Simulation summary

We ran r2SCAN on AuY4Se3 (Cmmm, orthorhombic) and found that its unscreened Drude plasma frequency ħω_p is 2.97 eV, its lowest of the three principal unscreened plasma energies is 2.60 eV, its first (lowest) plasmon energy is 12.51 eV, its solar-weighted absorptance of an optically thick sample is 54 %, its visible light transmittance of a 10 nm film is 47 % and its spectral width of the indefinite-permittivity range is 0.00 eV.
When AgAcLiGe2 (I-4m2, tetragonal) is calculated with r2SCAN, the DOS(EF) (with SOC) is 0.26 per eV per atom.
We ran r2SCAN on Ag2Pd2Ca5 (Cmce, orthorhombic) and found that its plasma frequency is 3.11 eV, its root mean square (RMS) electron velocity on the Fermi surface is 4.12 ×10⁵ m/s, its electrical resistivity times electron MFP is 22.7 ×10⁻¹⁶ Ω m², its ωp,min is 2.94 eV, its Drude plasma energy (maximum over directions) is 3.31 eV and its resistivity scaling figure of merit ρλ for the best axis is 19.4 ×10⁻¹⁶ Ω m².
We ran r2SCAN on MgIr6Ga5 (Cmmm) and found that its Ir–Ga nearest-neighbor distance is 2.58 Å and its Mg–Ir nearest-neighbor distance is 2.65 Å.
We ran HSE06 on AlCdRbF6 (Imma, orthorhombic) and found that its computed smallest valence-to-conduction band separation at the same k-point is 6.75 eV and its computed energy gap including spin-orbit interaction is 6.75 eV.
We ran r2SCAN on Al3C (R-3m, rhombohedral) and found that its ratio of absorption cross-section to particle volume for a small sphere suspended in water at wavelengths of 400 to 700 nm is 14 μm²/μm³ and its ratio of absorption cross-section to particle volume for a small sphere suspended in water at wavelengths of 700 to 1350 nm is 5.3 μm²/μm³.
We ran r2SCAN+rVV10 on ordered Mg0.75Cd0.25Te (P-43m, cubic) and found that its average electron effective mass is 0.20 m0.
When Sn3In2Ba (P6/mmm, hexagonal) is calculated with r2SCAN, the mean Bader effective charge QB of Ba is 1.31 e, the mean Bader effective charge QB of In is -0.14 e and the mean Bader effective charge QB of Sn is -0.34 e.
We ran r2SCAN on W4TaHf (F-43m, cubic) and found that its intensity reflection coefficient at 450 nm is 60 %, its intensity reflection coefficient at 550 nm is 57 %, its intensity reflection coefficient at 633 nm is 57 % and its intensity reflection coefficient at 650 nm is 57 %.
We ran r2SCAN on Al4RhY (Cmcm, orthorhombic) and found that its Y 4d electron count per atom (filled states) is 2.3, its occupied Y 4d band center relative to the Fermi level is -2.36 eV, its Rh 4d electron count per atom (filled states) is 8.5, its occupied Rh 4d band center relative to the Fermi level is -3.23 eV, its Al 3p electron count per atom (filled states) is 2.1 and its occupied Al 3p band center relative to the Fermi level is -3.32 eV.
We ran r2SCAN on Ni4MnNb (C2/m, monoclinic) and found that its max. atomic-sphere spin moment ms is 3.43 μ_B.
We ran r2SCAN+SOC on Pd7V (I4/mmm, tetragonal) and found that its magneto-crystalline anisotropy energy density K_MCA is 0.066 MJ/m³ and its magnetic anisotropy energy (MAE) is 0.048 meV per magnetic atom.